First-principles data

crystal; symmetry; case; method; result; experimental value
L12 NbRu3; -; In(Nb) center, 1 in 8; GGA-PBEsol; electronic DOS in a window of about ±0.4 eV centered on the Fermi energy 1.142 states/eV per atom; -
SrHfO3; Cmcm; In(Sr) center (4-fold site), 1 in 8; HSE06 hybrid DFT; "calculated largest eigenvalue gap in the neighborhood of the Fermi level 2.321 eV; calculated energy gap between occupied and unoccupied states 1.260 eV; net μ_spin per cell 1 μB; largest local magnetic moment (spin contribution) 0.273 μB"; undoped SrHfO3 (cubic perovskite, Pm-3m): band gap = 6.1 eV
Ba5Mg4Ga; -; thin (110)-oriented layer, about 9 Å thick ({110} on the underlying cubic axes); GGA-PBEsol; "lattice constant a 5.858 Å; unit cell dimension b 21.84 Å; average nearest-neighbour interatomic distance 3.528 Å; thickness d from the bottommost to the topmost atom 6.139 Å"; -
RbTlZn2Sb2; P-3m1; -; MACE-MPA-0 (machine-learned potential); "G_VRH 15.32 GPa; E_Hill 38.87 GPa; C11 71.44 GPa; C12 31.55 GPa; C13 14.86 GPa; C33 26.43 GPa"; -